Calculated properties

| Crystal | Space group | System | Theory | Debye temperature (elastic) [K] |
|---|---|---|---|---|
| Pb2CaMoO6 | No. 12 | - | N12 | 311.7 |
| Rb4HI2Cl | No. 65 | - | DFT (PBEsol) | 120.2 |
| MgSc2SnN4 | No. 121 | - | HSE06 hybrid DFT | 489.1 |
| GdSH | No. 194 | - | DFT (PBEsol) | 425.2 |
| Pb6SSe5 | No. 12 | - | HISS | 215.8 |
| YAgSeS | No. 156 | superlattice period 1 + 1 | DFT (PBEsol) | 213.8 |
| RbNaAg4Au2S4 | C2/m | - | BLYP | 97.51 |
| Sc3In3Al2N8 | P2/m | - | DFT (PBEsol) | 669.2 |
| CsRbAlInO4 | No. 10 | - | DFT (PBEsol) | 388.5 |
| CsTlPb2Cl6 | No. 146 | - | DFT (PBEsol) | 113.3 |
| CuAlSnS4 | No. 82 | - | DFT (PBEsol) | 305.6 |
| Cu2CdSiSe4 | No. 121 | - | DFT (PBEsol) | 257.1 |
| GaB4As4Sb | Imm2 | - | PET-MAD-S 1.6 (machine-learned potential) | 522.0 |
| CuGa3P2S2 | P-4m2 | - | DFT (PBEsol) | 395.2 |
| La2PdTe | R-3m | - | DFT (PBEsol) | 189.4 |
| Ca4PNBr2 | No. 10 | - | DFT (PBEsol) | 348.5 |
| CaScSe2 | No. 123 | - | DFT (PBEsol) | 365.7 |
| TaV2Ge6 | No. 21 | - | DFT (PBEsol) | 475.2 |
| TaNbBi2O10 | No. 38 | - | HISS | 267.9 |
| PdSO4 | No. 15 | - | DFT (PBEsol) | 240.7 |
| CsKLi2Se2 | No. 99 | - | DFT (PBEsol) | 200.0 |
| NaRhS2 | No. 166 | - | DFT-LDA | 371.2 |
| Ba2As2O7 | No. 74 | - | SevenNet-l3i5 (machine-learned potential) | 471.2 |
| Sc2GeTe | No. 160 | - | DFT (PBEsol) | 303.3 |
| PbGeO4 | No. 30 | - | DFT (PBEsol) | 230.1 |
| RhPt5 | No. 12 | - | DFT (PBEsol) | 281.5 |
| Ac4N2Se2O | No. 8 | - | DFT (PBEsol) | 189.6 |
| Sn3Si5 | R3m | - | DFT (PBEsol) | 356.9 |
| RuRh3Al4 | Pmmm | - | HSE06 hybrid DFT | 564.5 |
| CsBiS2 | R3m | - | DFT (PBEsol) | 205.0 |
| HgSnSe | No. 156 | - | optPBE-vdW | 100.2 |
| WTi2Si6 | C222 | - | DFT (PBEsol) | 674.8 |